First-principles data

r²SCAN+rVV10 predicts that NpPb3Li2Se6 (C2/m, No. 12) has a highest spin moment in any atom-centred sphere of 3.09 μ_B. DFT-r2SCAN gives InScMnS3 (Pnma, No. 62) a highest spin moment in any atom-centred sphere of 4.10 μ_B and a stabilization energy of the best altermagnetic state over the best competing magnetic state of -57 meV per magnetic atom. r²SCAN+rVV10 gives OsRbCl6 (R-3m, No. 166) a highest spin moment in any atom-centred sphere of 1.60 μ_B. r²SCAN+U gives Ba3CoTc2O9 (C2/m) a highest spin moment in any atom-centred sphere of 2.64 μ_B. DFT-r2SCAN predicts that Al4Co3 (R-3m, No. 166) has a highest spin moment in any atom-centred sphere of 0.51 μ_B. DFT-r2SCAN gives CoPt6Zn5 (Immm) a highest spin moment in any atom-centred sphere of 2.22 μ_B. r²SCAN+U gives CuRh3O6 (Cmmm) a highest spin moment in any atom-centred sphere of 0.64 μ_B. r²SCAN+U gives V2MnCs2O6Br2 (Cmm2, No. 35) a highest spin moment in any atom-centred sphere of 4.07 μ_B. DFT-r2SCAN gives SnIn4Co2Hf4 (P2/m, No. 10) a highest spin moment in any atom-centred sphere of 1.05 μ_B. DFT-r2SCAN gives Hf2FeGe (P21/m) a highest spin moment in any atom-centred sphere of 2.05 μ_B. DFT-r2SCAN predicts that NbGd3O7 (Pnma, No. 62) has a highest spin moment in any atom-centred sphere of 6.87 μ_B, a splitting between spin-up and spin-down bands averaged over the top 1 eV of filled states of 0.011 eV, a mean spin splitting ⟨ΔEs⟩ of the empty bands (lowest 1 eV) of 0.008 eV and a stabilization energy of the best altermagnetic state over the best competing magnetic state of -0.2 meV per magnetic atom. DFT-r2SCAN predicts that Rh6V5Ge (Immm, No. 71) has a highest spin moment in any atom-centred sphere of 1.33 μ_B. DFT-r2SCAN predicts that RuMn3Nb2 (P63/mmc, No. 194) has a highest spin moment in any atom-centred sphere of 3.00 μ_B and a stabilization energy of the best altermagnetic state over the best competing magnetic state of -49 meV per magnetic atom. r²SCAN+U predicts that MnFeF4 (P21/c) has a highest spin moment in any atom-centred sphere of 4.24 μ_B, a splitting between spin-up and spin-down bands averaged over the top 1 eV of filled states of 0.023 eV, a mean spin splitting ⟨ΔEs⟩ of the empty bands (lowest 1 eV) of 0.012 eV and a stabilization energy of the best altermagnetic state over the best competing magnetic state of 5.0 meV per magnetic atom. DFT-r2SCAN predicts that CeCuGa3 (I4mm) has a highest spin moment in any atom-centred sphere of 0.95 μ_B. DFT-r2SCAN gives FeCr4 (C2/m, No. 12) a highest spin moment in any atom-centred sphere of 2.41 μ_B.